First-principles data

## Ta2Cr4Zn3C3 (space group C2/c)
r2SCAN results
first-neighbor distance r(Cr–C): 1.96 angstrom
first-neighbor distance r(Ta–C): 2.16 angstrom
Zn–Zn nearest-neighbor distance: 2.57 angstrom

## lithium yttrium double molybdate (space group P-1, triclinic)
r2SCAN results
first-neighbor distance r(Mo–O): 1.71 angstrom
first-neighbor distance r(Li–O): 1.92 angstrom
first-neighbor distance r(Y–O): 2.30 angstrom

## Mg6GaBi (space group Amm2, orthorhombic)
r2SCAN results
first-neighbor distance r(Mg–Ga): 2.93 angstrom
Mg–Mg nearest-neighbor distance: 3.03 angstrom
first-neighbor distance r(Mg–Bi): 3.10 angstrom

## Y4ScTe5 (space group I4/mmm, tetragonal)
r2SCAN+rVV10 results
first-neighbor distance r(Sc–Te): 2.85 angstrom
first-neighbor distance r(Y–Te): 3.02 angstrom

## BaRhBi (space group C2/m, monoclinic)
r2SCAN+rVV10 results
first-neighbor distance r(Rh–Bi): 2.68 angstrom
first-neighbor distance r(Ba–Rh): 3.11 angstrom

## Tl6VBr8 (space group Fm-3m)
r2SCAN+U+rVV10 results
first-neighbor distance r(V–Br): 2.70 angstrom
first-neighbor distance r(Tl–Br): 3.26 angstrom

## Ba3CrN4 (space group Pbca, orthorhombic)
r2SCAN results
first-neighbor distance r(Cr–N): 1.72 angstrom
first-neighbor distance r(Ba–N): 2.63 angstrom

## HfFeSi (space group P-62m, hexagonal)
r2SCAN results
first-neighbor distance r(Fe–Si): 2.41 angstrom
first-neighbor distance r(Hf–Si): 2.67 angstrom

## SrPd2Al (space group Pmmn)
r2SCAN results
first-neighbor distance r(Pd–Al): 2.55 angstrom
first-neighbor distance r(Sr–Pd): 3.24 angstrom

## C5H9EuN2O8 (space group C222_1, orthorhombic)
r2SCAN+rVV10 results
first-neighbor distance r(N–H): 1.02 angstrom
first-neighbor distance r(H–C): 1.09 angstrom
first-neighbor distance r(C–O): 1.25 angstrom
first-neighbor distance r(Eu–O): 2.33 angstrom

## Ba2BiMnSe5 (space group Cmc2_1, orthorhombic)
r2SCAN+rVV10 results
first-neighbor distance r(Mn–Se): 2.40 angstrom
first-neighbor distance r(Bi–Se): 2.71 angstrom
first-neighbor distance r(Ba–Se): 3.25 angstrom

## sulfur(II) chloride (space group P2_12_12_1, orthorhombic)
r2SCAN+rVV10 results
first-neighbor distance r(S–Cl): 2.02 angstrom

## RbMnNpBr6 (space group P-31c, trigonal)
r2SCAN+U+rVV10 results
first-neighbor distance r(Mn–Br): 2.71 angstrom
first-neighbor distance r(Np–Br): 2.90 angstrom
first-neighbor distance r(Rb–Br): 3.36 angstrom

## Li2CeScSe4 (space group P2/m)
r2SCAN results
first-neighbor distance r(Sc–Se): 2.74 angstrom
first-neighbor distance r(Li–Se): 2.77 angstrom
first-neighbor distance r(Ce–Se): 2.93 angstrom

## Rb2Te2Se3 (space group C2/m, monoclinic)
r2SCAN+rVV10 results
first-neighbor distance r(Te–Se): 2.74 angstrom
first-neighbor distance r(Rb–Se): 3.41 angstrom

## AgAuSbTe3 (space group P21/m)
r2SCAN+rVV10 results
first-neighbor distance r(Au–Te): 2.68 angstrom
first-neighbor distance r(Ag–Te): 2.82 angstrom
first-neighbor distance r(Sb–Te): 2.90 angstrom